Calculated properties

Within HSE, Mn2FeTa6O18 [C2/m] is found to have a calculated energy gap including spin-orbit interaction of 2.67 eV.
CaCdSn [P-62m] was studied in HSE, where its calculated energy gap including spin-orbit interaction equals 0.00 eV.
Ac4RhPtBr2 [P2/m] was studied in r²SCAN+rVV10, where its calculated energy gap including spin-orbit interaction equals 0.00 eV.
Within r²SCAN+rVV10, La3RhNTe [P21/m] is found to have a calculated energy gap including spin-orbit interaction of 0.00 eV.
Within HSE, SrSnGe [P3m1] is found to have a calculated energy gap including spin-orbit interaction of 0.00 eV.
Within r²SCAN+rVV10, K2UPuS4 [P2/m] is found to have a calculated energy gap including spin-orbit interaction of 0.00 eV.
La12Rh2Ir5 [C2/m] was studied in r²SCAN, where its calculated energy gap including spin-orbit interaction equals 0.00 eV.
Within HSE, Sn2BiSb [R-3m] is found to have a calculated energy gap including spin-orbit interaction of 0.00 eV.
Within HSE, hexagonal Sb2Te is found to have a calculated energy gap including spin-orbit interaction of 0.00 eV.
Within r²SCAN, TiTa3W4 [Immm] is found to have a calculated energy gap including spin-orbit interaction of 0.00 eV.
Within r²SCAN, Rh2Pt6Sn [P4_2/mnm] is found to have a calculated energy gap including spin-orbit interaction of 0.00 eV.
Within HSE, Y2BiP [R-3m] is found to have a calculated energy gap including spin-orbit interaction of 0.00 eV.
Sc4SbN3 [P6_3/mmc] was studied in HSE, where its calculated energy gap including spin-orbit interaction equals 0.00 eV.
Hf3Ni3PdAs4 [Pm] was studied in HSE, where its calculated energy gap including spin-orbit interaction equals 0.00 eV.
Within r²SCAN, YAm6O12 [R-3] is found to have a calculated energy gap including spin-orbit interaction of 0.00 eV.
AuTe2Se [C2/m] was studied in r²SCAN+rVV10, where its calculated energy gap including spin-orbit interaction equals 0.00 eV.